Calculated properties

## CoAu2CuSn4 (11-20) (P3m1, No. 156), 6.2 Å thick
PBEsol results
density of states within about 0.2 eV of the Fermi level: 0.678 states/eV per atom

## CsCl-type LaAg (1 1 0), 10.6 Å thick
r2SCAN+SOC results
density of states within about 0.2 eV of the Fermi level: 0.977 states/eV per atom

## Au7In6Sb2 (10-10) (P-3m1, No. 164), 7.9 Å thick
r²SCAN results
density of states within about 0.2 eV of the Fermi level: 0.294 states/eV per atom

## MgAgF4 (0 0 1) (P21/c, No. 14), 5.4 Å thick
r²SCAN results
density of states within about 0.2 eV of the Fermi level: 0.794 states/eV per atom

## YNiP2 (I-4m2), (100) surface, 7.5 Å film
r²SCAN results
density of states within about 0.2 eV of the Fermi level: 0.523 states/eV per atom

## ordered NbMoS1.5Se2.5 (Cm, No. 8), nanosheet, 2 monolayers
LDA results
density of states within about 0.2 eV of the Fermi level: 0.380 states/eV per atom

## ordered Ta0.5Nb0.5N (10-10) (P-62m, No. 189), 14.6 Å thick
r²SCAN results
density of states within about 0.2 eV of the Fermi level: 0.308 states/eV per atom

## HfTi4MoN6 (C2/m), (100) surface, 4.5 Å film
r²SCAN results
density of states within about 0.2 eV of the Fermi level: 0.500 states/eV per atom

## Pd2AuZn (1 1 0) (Fm-3m, No. 225), 6.6 Å thick
r²SCAN results
density of states within about 0.2 eV of the Fermi level: 0.276 states/eV per atom

## CrNi5 (10-10) (P-62m, No. 189), 14.7 Å thick
LDA results
density of states within about 0.2 eV of the Fermi level: 1.514 states/eV per atom
spin polarisation near the Fermi level: 5.76 %
largest spin moment on one atom: 0.777 μB

## La3Zn2 (0 0 1) (I4/mmm, No. 139), 9.5 Å thick
r²SCAN results
density of states within about 0.2 eV of the Fermi level: 0.930 states/eV per atom

## CaZn3Al (I4mm), (100) surface, 6.2 Å film
HSEsol results
density of states within about 0.2 eV of the Fermi level: 0.489 states/eV per atom

## BaPd2Sb2, (100) thin film, t ≈ 7 Å, outermost Pd atoms replaced with Pt
HSE06 results
density of states within about 0.2 eV of the Fermi level: 0.416 states/eV per atom

## Pd2CuAl (1 0 0) (I4/mmm, No. 139), 12.0 Å thick
MS0 results
remark: doubtful
density of states within about 0.2 eV of the Fermi level: 0.315 states/eV per atom

## Y3Zn2Si4 (0 1 0) (C2/m, No. 12), 8.1 Å thick
vdW-DF2 results
density of states within about 0.2 eV of the Fermi level: 0.466 states/eV per atom

## Li2IrSi3 (10-10) (P63/mmc, No. 194), 8.6 Å thick
HSE06 results
density of states within about 0.2 eV of the Fermi level: 0.177 states/eV per atom

## Co3PtPd2 (C2/m), (100) surface, 10.9 Å film
r2SCAN+rVV10 results
density of states within about 0.2 eV of the Fermi level: 0.892 states/eV per atom
spin polarisation near the Fermi level: -68.85 %
largest spin moment on one atom: 2.194 μB

## Ba, (0001) film, about 14 Å thick
MS-PBEl results
density of states within about 0.2 eV of the Fermi level: 1.788 states/eV per atom

## FeAuZn (1 0 1) (P4/nmm, No. 129), 11.3 Å thick
HSE06 results
density of states within about 0.2 eV of the Fermi level: 0.339 states/eV per atom
largest spin moment on one atom: 3.217 μB

## Ta2WN3 (P-6m2), (11-20) surface, 4.4 Å film
r²SCAN results
density of states within about 0.2 eV of the Fermi level: 0.805 states/eV per atom

## Pd5Au4Bi (1 1 0) (P4/mmm, No. 123), 7.1 Å thick
PBEsol results
density of states within about 0.2 eV of the Fermi level: 0.648 states/eV per atom

## Ag2Cu3Al, (001) film, about 13 Å thick (on the ordered crystal's own axes), with Ni for the outermost Ag
HSE06 results
density of states within about 0.2 eV of the Fermi level: 0.300 states/eV per atom

## MnCoPt2Ni2 (P2/m), (110) surface, 13.7 Å film
r²SCAN results
density of states within about 0.2 eV of the Fermi level: 0.610 states/eV per atom
spin polarisation near the Fermi level: -40.69 %
largest spin moment on one atom: 4.064 μB

## PdCu2Sn2 (P-6m2, No. 187)
r2SCAN+SOC results
density of states within about 0.2 eV of the Fermi level: 0.262 states/eV per atom